First-principles data

first transition state of NH$_{2}$O⁻-induced aqueous scission of the Si-Si bond in SiH(OH)$_{2}$-SiH$_{3}$, a silicon cluster model, 3 further explicit waters, etchant at 1 mol/L, associative path; at this point: Si-O forms by B3LYP-D4/C-PCM -> length of the Si–Si bond to the leaving group 2.338 Å, imag. freq. (abs. value) 47 cm-1, length of the forming Si–O bond 2.482 Å, angle between the incoming and leaving groups at the reaction center 73 deg
monoclinic hafnium dioxide, Nb substitutional on Hf next to an Y substitutional on Hf, charge -1, spin 1/2, about C1 symmetry, nucleus: Hf with 7 O at 2.04 to 2.24 Å, 3.4 Å from the atom with the most spin by HSE -> site spin magnetisation (Voronoi-cell integration) 0.005 electrons, d-projected spin magnetization within the atom's PAW sphere 0.005 electrons
amorphous phase of In-Ga-Zn-O with 1:2:1 cation stoichiometry, Zn atom (bonded to 4 O; 3.43 Å from the defect) at interstitial H (charge -1; as a hydroxyl; nearest metals In at 2.5 Å, Zn at 2.6 Å, In at 2.7 Å, In at 2.7 Å and Zn at 2.8 Å) by r²SCAN (remark: not checked against measurements; a learned potential made the glass; it may ionize in a larger cell; metals trap two of the electrons, and in HSE06 such forms are almost never as stable as charge +1; includes a lasting rearrangement of the glass; without the cell's charged background, about 0.2 eV higher per unit of positive charge; with the core hole its sign may differ) -> initial-state zinc 1s core-electron binding energy minus its mean value in the film without defects -0.43 eV, initial-state Zn 1s core-level shift (CLS) from the same atom's binding energy in the pristine structure -0.65 eV
Ni (Fm-3m), Sb on Ni's site by RPBE (remark: this method missed its lab check) -> formation energy change ΔE$_{form}$ for a -1.5% hydrostatic change in cell volume 152 meV, formation energy change ΔE$_{form}$ for a +1.5% hydrostatic change in cell volume -145 meV, ΔE$_{f}$ at -2% biaxial strain in the (111) plane 296 meV, ΔE$_{f}$ at +2% biaxial strain in the (111) plane -269 meV, change in defect formation energy at -1% strain under uniaxial stress along [100] 29 meV, change in defect formation energy at +1% strain under uniaxial stress along [100] -28 meV
LaAlO$_{3}$ in the amorphous state, reaction La-O + H2 → La-H + H-O of one molecule with one La-O bond, at one 2.4 Å bond picked for a low transition state, with the attacked La bonded to 7 O, and the leaving O to 1 Al and 2 La at angles of 102° and 125° to the bond, with the molecule beside it, before it reacts by r2SCAN+rVV10 (remark: a learned potential made the glass) -> leaving-group distance d(La–O_lg) at the attacked La 2.48 Å, d(La–H) between the attacked atom and the attacking atom from the molecule 2.76 Å, internuclear distance r between the attacking and transferred H atoms of the molecule 0.77 Å, leaving O–transferred H separation 1.84 Å
hydroxylated α-cristobalite SiO$_{2}$(101) (single silanols, 4.9 OH/nm²), intact adsorbed HNEtMe, adsorbed at a surface density of 0.61 × 10¹⁴ per cm² by r2SCAN on r2SCAN+rVV10 geometries (remark: at best metastable, as a reacted form is lower) -> ΔE$_{vac}$ relative to the adsorbate-free surface -0.51 eV
[TeO(C$_{2}$O$_{4}$)(OH)$_{4}$]2− in water, octahedral, singlet, ligand bound by 1 carboxyl O; ligand, in any protonation state: oxalate by B3LYP-D4/C-PCM with no outer waters -> highest vibrational wavenumber in the harmonic approximation 3741 cm-1
reaction Mo((CH3)3CN)(N(CH3)2)2* → Mo((CH3)3CN)(N(CH3)2)* + N(CH3)2* on Mo/N-terminated β-Mo2N(001) by RPBE//rev-vdW-DF2 (remark: this method puts whole depositions too far uphill; the program warned about an electronic state) -> energy of reaction with all species adsorbed separately -0.43 eV
one Cl atom on free-standing monolayer 1H-WSe2 with one Se vacancy in the upper face by transition-state theory on HSE06-D3(BJ) on r2SCAN+rVV10 geometries (remark: not checked against measurements; bonds of the sheet break open; the atom probably desorbs more easily than it passes; rough, by a factor of ten or more; no tunnelling) -> log10 of the rate of crossing the barrier through the sheet in s⁻¹, from where it lands from above, 25 °C -110.0, log10 of the rate of crossing the barrier through the sheet in s⁻¹, from where it lands from above, 400 °C -41.7
α-aluminium oxide (R-3c, rhombohedral), Y substitutional on Al next to a Zr substitutional on Al, charge -1, spin 1, about C1 symmetry, nucleus: O with 2 Al at 1.73 to 1.81 Å, 1 Y at 2.10 Å and 1 Zr at 2.14 Å, 2.14 Å from the atom with the most spin by DD-PBE0 on HSE06 geometries -> isotropic hyperfine interaction with the oxygen-17 nucleus 3.27 MHz, ¹⁷O anisotropic hfi parameter (A∥ − a)/2 1.55 MHz, nuclear quadrupole coupling constant of ¹⁷O -2.58 MHz, site spin magnetisation (Voronoi-cell integration) 0.082 electrons
antipolar Pbca phase of Hf$_{0.5}$Zr$_{0.5}$O$_{2}$ with Ga and P substituted on 3.12% and 3.12% of the cation sites, respectively, σ = 0, single SQS configuration, Hf$_{15}$Zr$_{15}$GaPO$_{64}$ by r²SCAN (remark: not checked against measurements) -> ΔE relative to the polar Pca2_1 phase 5.2 meV per formula unit
4H-SiC (P63mc), Ge on Si's site next to Ti on Si's site, on the hexagonal site of Si and the quasi-cubic site of Si, net spin 0 μB at charge 0 and 1 μB at charge -1 by DD-r2SCAN (remark: the pair isn't bound at some charges; such values missed their lab check) -> emission FWHM at 0 K for hole capture in charge state -1 0.40 eV